{"compound": "Hg₂SnSTeSe", "space_group": "#63", "method": "DFT-r2SCAN", "crystal density [g/cm^3]": 8.178, "average nearest-neighbour interatomic distance [Å]": 2.844, "a [Å]": 5.809, "length of lattice vector b [Å]": 18.30, "c lattice constant [Å]": 5.797, "mean distance d_avg of the 6 nearest atoms from the Hg site [Å]": 2.963}
{"compound": "Ti₂CrMo", "space_group": "#123", "method": "DFT-r2SCAN", "crystal density [g/cm^3]": 6.525, "average nearest-neighbour interatomic distance [Å]": 2.721, "a [Å]": 4.444, "c lattice constant [Å]": 3.141, "mean distance d_avg of the 8 nearest atoms from the Ti site [Å]": 2.721}
{"compound": "Sc2GeO4", "space_group": "Fd-3m", "method": "DFT-r2SCAN", "crystal density [g/cm^3]": 4.080, "average nearest-neighbour interatomic distance [Å]": 2.141, "a [Å]": 9.035, "mean distance d_avg of the 4 nearest atoms from the O site [Å]": 2.147}
{"compound": "HfCrNb₂C₄", "space_group": "#12", "system": "AFM, alternating (010) planes", "method": "DFT-PBEsol", "crystal density [g/cm^3]": 8.973, "average nearest-neighbour interatomic distance [Å]": 2.164}
{"compound": "Hf5Ir", "space_group": "C2/m", "method": "DFT-r2SCAN", "crystal density [g/cm^3]": 14.61, "average nearest-neighbour interatomic distance [Å]": 2.843, "a [Å]": 10.82, "length of lattice vector b [Å]": 3.306, "c lattice constant [Å]": 7.347, "β (conventional cell) [deg]": 110.3}
{"compound": "CrV₂Te₄", "space_group": "#8", "method": "DFT-PBEsol", "crystal density [g/cm^3]": 7.482, "average nearest-neighbour interatomic distance [Å]": 2.640, "a [Å]": 13.82, "length of lattice vector b [Å]": 3.621, "c lattice constant [Å]": 6.583, "β (conventional cell) [deg]": 116.4}
{"compound": "L21 MgNi₂Sb", "method": "DFT-PBEsol", "crystal density [g/cm^3]": 7.715, "average nearest-neighbour interatomic distance [Å]": 2.641, "a [Å]": 6.099, "mean distance d_avg of the 8 nearest atoms from the Mg site [Å]": 2.641, "experiment": "a = 6.06 Å (Cu2AlMn type (L21))"}
{"compound": "MnCu4Cd5", "space_group": "P4/mmm", "method": "DFT-PBEsol", "crystal density [g/cm^3]": 9.207, "average nearest-neighbour interatomic distance [Å]": 2.725, "a [Å]": 3.081, "c lattice constant [Å]": 16.56, "mean distance d_avg of the 12 nearest atoms from the Cd site [Å]": 2.851}